{"formula": "CF₂/anatase TiO₂(101) adsorption system with a bare substrate", "case": "undissociated, 0.86 molecules/nm²", "xc": "RPA+rSE@PBEsol//r2SCAN+rVV10", "remark": "not checked against measurements; at best metastable, as a reacted form is lower in r2SCAN+rVV10", "E_slab+ads − E_slab − E_ads,free [eV]": -1.09}
{"formula": "Si(110):H with one H on every atop site", "case": "band of the antisymmetric Si-C stretch of CH3 bonded to Si (mixed with the rock of CH3 bonded to Si; one mode per cell) at the reacting site after the step Si-H* + SiMe3(NMe2) → Si-SiMe3* + HNMe2, A_cell = 1.3 nm²", "xc": "PBEsol", "remark": "not checked against measurements; the product may have lower forms; rough, from few k-points", "IIR per cell (in-plane, x + y) [km/mol]": 3.4}
{"formula": "gas-phase oxidative addition Ru(CH3)Cp(CO) + NH3 → RuH(CH3)(NH2)Cp(CO)", "xc": "ωB97M-V//ωB97X-D3(BJ)", "Eckart tunnelling correction κ for the highest-energy TS at 100 °C": 1.8, "Eckart tunnelling correction κ for the highest-energy TS at 200 °C": 1.4, "Eckart tunnelling correction κ for the highest-energy TS at 300 °C": 1.3, "Eckart tunnelling correction κ for the highest-energy TS at 400 °C": 1.2}
{"formula": "gaseous SiF2(NH2)2", "case": "name: diaminodifluorosilane", "xc": "ωB97M-V//ωB97X-D3(BJ)", "energy change of the cation on relaxation from the neutral geometry [eV]": -1.00}
{"formula": "decomposition of adsorbed Ir(CH₂CHCH₂)₂ to adsorbed Ir(CH₂CHCH₂) and adsorbed CH₂CHCH₂ on Al/Ir-terminated IrAl(110)", "xc": "rev-vdW-DF2", "remark": "this method missed its lab check; a bond is so stretched that an adsorbate may be little more than its pieces; no saddle, and the path may rise further", "energy of the highest point on the proposed path relative to the adsorbed reactant [eV]": 0.40}
{"formula": "loss of one I atom from adsorbed SiI₄ to the surface, forming SiI₃* and I*, on Si-terminated TiSi₂ (C54) (111)", "xc": "RPBE//rev-vdW-DF2", "remark": "the saddle is mainly another motion than the bond's breaking; the reactant is unbound in this method, so this means little", "forward activation barrier from the adsorbed reactant [eV]": 0.22}
{"formula": "bare NiSi(010), in the setting Pnma, whose b is the shortest axis", "case": "C atom (in C2H6Al; bonded to 3 H and Al) of reacted AlMe3 (split into C2H6Al (on Ni and Si) and CH3 (on Si)), coverage 0.89 per nm²", "xc": "PBEsol ΔSCF on r2SCAN+rVV10 geometries", "remark": "its lab check passed, but had no case like this; the thin slab distorts; the surface is metastable, as it has a lower form; other products may be lower", "BE(C 1s) relative to the Fermi edge with single-line experimental calibration [eV]": 283.37}
{"formula": "the gas-phase oxidative addition Co(CH2CHCH2)(CO)2 + H2O → CoH(CH2CHCH2)(OH)(CO)2", "xc": "ωB97X-D3(BJ)", "remark": "a species has a lower, rearranged form", "partial charge on the product's cobalt atom (Hirshfeld scheme) [e]": 0.06}
{"formula": "free-standing (01-11) film of 6 cation layers cut from hexagonal (P-3m1) La2O3", "case": "indexed on a 3.9 × 3.9 × 6.1 Å cell, 2×1 cell, with 1 × (O replaced by 2 F) on each face per 55 Å² cell", "xc": "r2SCAN+rVV10", "remark": "not checked against measurements", "layer-averaged cation Bader charge (cation layer 1 from the surface, mean of top and bottom) [e]": 2.12, "layer-averaged cation Bader charge (cation layer 2 from the surface, mean of top and bottom) [e]": 2.08, "layer-averaged cation Bader charge (cation layer 3 from the surface, mean of top and bottom) [e]": 2.08}
{"formula": "(110) surface of molybdenum with a 2×1 superstructure of oxygen in threefold hollows at half-monolayer coverage", "case": "C atom (in C3H7Cl2Si; bonded to 2 H, C and Si) of reacted Si(nPr)Cl3 (split into C3H7Cl2Si (on O) and Cl (on Mo)), coverage 0.89 × 10¹⁴ cm⁻²", "xc": "r2SCAN ΔSCF on r2SCAN+rVV10 geometries", "remark": "its lab check passed, but had no case like this; other products may be lower", "BE(C 1s) relative to the Fermi edge with single-line experimental calibration [eV]": 284.48}
{"formula": "4H-silicon carbide", "case": "interstitial Au (Auᵢ) diffusion, path: the lowest for long-range travel within one plane, charge -1", "xc": "r2SCAN", "remark": "a rival form or path lies close; not checked against measurements", "migration volume ΔVm = ∂Em/∂P [Å^3]": 4.0, "∂Em/∂ε_biax in the (001) plane, tensile strain positive [meV/%]": -115, "minimum strain derivative of the migration barrier over orientations, uniaxial stress along [100] (tensile strain positive) [meV/%]": -127, "maximum strain derivative of the migration barrier over orientations, uniaxial stress along [100] (tensile strain positive) [meV/%]": 82}
{"formula": "gas-phase reaction Zn(C2H5)(hfac) → Zn(C2H5) + hfac", "case": "hfac: hexafluoroacetylacetonate", "xc": "rev-vdW-DF2//PBE0-D3(BJ)", "remark": "not checked against measurements", "ΔHr(T = 298 K) [kJ/mol]": 404.8}